DFT results

We ran r2SCAN+rVV10 on TiI4 adsorbed on a full inhibitor layer of aniline (bound by aniline → C6H6N* + ½ H2; 4.5 per nm²) on clean TiN(100) surface (1.78 nm² cell) and found that its nearest-neighbour distance from the molecule's I to inhibitor H is 3.11 Å, its z-position of the precursor Ti relative to the top heavy atom of the undisturbed layer is 4.0 Å and its net molecular charge in the adsorbed state (Bader partitioning) is -0.23 e. We ran r2SCAN+rVV10 on HfI4 adsorbed on a full inhibitor layer of butanethiol (bound by BuSH → C4H9S* + ½ H2; 6.1 per nm²), less one molecule per cell, on bare W(110) (1.48 nm² cell) (remark: the reference layer relaxed to a lower form) and found that its nearest-neighbour distance from the molecule's I to inhibitor H is 3.11 Å, its z-position of the precursor Hf relative to the top heavy atom of the undisturbed layer is 3.0 Å and its net molecular charge in the adsorbed state (Bader partitioning) is -0.13 e.